Calculated properties

r2SCAN meta-GGA gives Ni substituting for Co in Mn7Co (Fm-3m) (1 in 4) (remark: doubtful) a maximum atom-resolved spin moment of 2.637 Bohr magnetons.
HSE12 predicts that a (010) film of BaSr2FeO5 (about 12 Å thick (on the ordered crystal's own axes)) has a maximum atom-resolved spin moment of 4.001 Bohr magnetons.
optPBE-vdW gives MoMgF6 (P-31c) a maximum atom-resolved spin moment of 1.685 Bohr magnetons.
vdW-DF-cx gives LiMgFeO3 (C2) a maximum atom-resolved spin moment of 3.857 Bohr magnetons.
r2SCAN meta-GGA predicts that CsCeCdSe3 (Cmcm) has a maximum atom-resolved spin moment of 1.020 Bohr magnetons.
HLE17 predicts that a Mo-for-P substitution (MoP) in CuPN2 (I-42d) (dopant: Mo, 25%) (remark: doubtful: differences from other cells or methods may come from unequal k-meshes, smearings or other settings) has a maximum atom-resolved spin moment of 0.983 Bohr magnetons.
r2SCAN meta-GGA gives TlMnCl3 (Pnma) a maximum atom-resolved spin moment of 4.530 Bohr magnetons. Experimentally, TlMnCl3 (phase not stated) has an ordered moment of 4.7 μB (for Mn, 4.2 K, neutron diffraction).
LDA+U gives Na3FeF6 (P21/c) a maximum atom-resolved spin moment of 4.230 Bohr magnetons.